Computed values

DFT (PBE) gives the aluminum scandium indium nitride AlSc2InN4 (I4/mmm, no. 139) a lowest optical phonon at the zone centre (negative if imaginary) of -144.5 cm⁻¹. PBE+D3(BJ) predicts that the indium gallium selenide In3GaSe4 (P3m1, no. 156) (uniaxial [0001] strain of -1%) has a lowest optical phonon at the zone centre (negative if imaginary) of 19.30 cm⁻¹. DFT (PBEsol) gives NiAs-type TiSb a lowest optical phonon at the zone centre (negative if imaginary) of 143.6 cm⁻¹. RPBE gives Si-XII (biaxially strained by +1% in the (0001) plane) a lowest optical phonon at the zone centre (negative if imaginary) of 135.3 cm⁻¹. SevenNet-l3i5 (machine-learned potential) predicts that Y6AlGaN8 (C2/m) has a lowest optical phonon at the zone centre (negative if imaginary) of 49.42 cm⁻¹. MACE-MPA-0 (machine-learned potential) gives the tantalum niobium nitride Ta3NbN4 (P3m1, no. 156) a lowest optical phonon at the zone centre (negative if imaginary) of 48.06 cm⁻¹. SevenNet-0 (machine-learned potential) gives a sheet of VS2 a lowest optical phonon at the zone centre (negative if imaginary) of 94.70 cm⁻¹. MACE-MPA-0 (machine-learned potential) predicts that the scandium tantalum oxide ScTaO4 (Cmmm, no. 65) has a lowest optical phonon at the zone centre (negative if imaginary) of 16.32 cm⁻¹. PBEsol+D3 gives S (P3_221, no. 154) a lowest optical phonon at the zone centre (negative if imaginary) of 155.8 cm⁻¹. PET-OMat-S (machine-learned potential) predicts that intermetallic Rh2CoNiAl4 (P4/mmm, no. 123) has a lowest optical phonon at the zone centre (negative if imaginary) of 142.0 cm⁻¹. PET-MAD-S 1.6+D3(BJ) (machine-learned potential) predicts that Na3LiS4 (P-3m1) has a lowest optical phonon at the zone centre (negative if imaginary) of 60.32 cm⁻¹. MACE-MPA-0 (machine-learned potential) predicts that WSiC2 (I-42d, no. 122) has a lowest optical phonon at the zone centre (negative if imaginary) of 103.8 cm⁻¹. DFT (PBEsol) predicts that ScGaN2 (R-3m) has a lowest optical phonon at the zone centre (negative if imaginary) of 134.1 cm⁻¹ and a mean electronic relative permittivity of 8.990. MACE-MPA-0 (machine-learned potential) predicts that an atomically thin sheet of copper oxide CuO has a lowest optical phonon at the zone centre (negative if imaginary) of 34.82 cm⁻¹. SevenNet-l3i5+D3(BJ) (machine-learned potential) predicts that InAlO3 (R3m) (+0.8% uniaxial strain along [0001]) has a lowest optical phonon at the zone centre (negative if imaginary) of 173.4 cm⁻¹. SevenNet-0 (machine-learned potential) gives Ca2TiSbO6 (P4/mmm, no. 123) a lowest optical phonon at the zone centre (negative if imaginary) of -132.1 cm⁻¹. PET-OMAD-S+D3(BJ) (machine-learned potential) predicts that sylvanite (AuAgTe4) (uniaxial [010] strain of +1.5%) (remark: doubtful: it relaxed to a cell whose proportions differ from the given one's by over 8%) has a lowest optical phonon at the zone centre (negative if imaginary) of 45.71 cm⁻¹. Tersoff (force field) gives 2H-GaAs (under uniaxial strain of -2.4% in the [1-100] direction, other dimensions fixed) a lowest optical phonon at the zone centre (negative if imaginary) of 92.85 cm⁻¹. MACE-MPA-0 (machine-learned potential) gives the rhodium platinum oxide RhPt3O8 (P2/m, no. 10) a lowest optical phonon at the zone centre (negative if imaginary) of 100.6 cm⁻¹. DFT (PBEsol) predicts that Tl2ClI (R-3m, no. 166) has a lowest optical phonon at the zone centre (negative if imaginary) of 36.09 cm⁻¹. DFT (PBE) gives the strontium gallium tin hydride SrGaSnH (P3m1, no. 156) (same cell size and shape as SrGaGeH) a lowest optical phonon at the zone centre (negative if imaginary) of 125.1 cm⁻¹. DFT (PBE) predicts that PbNi3SnS2 (R-3m) has a lowest optical phonon at the zone centre (negative if imaginary) of 52.90 cm⁻¹. MACE-MPA-0+D3(BJ) (machine-learned potential) gives hexagonal WSi2 (P6222) (-3% biaxial strain in the (0001) plane) a lowest optical phonon at the zone centre (negative if imaginary) of 133.7 cm⁻¹. PBE+D3(BJ) gives Mo4SSe4Te3 (P3m1) a lowest optical phonon at the zone centre (negative if imaginary) of 19.79 cm⁻¹.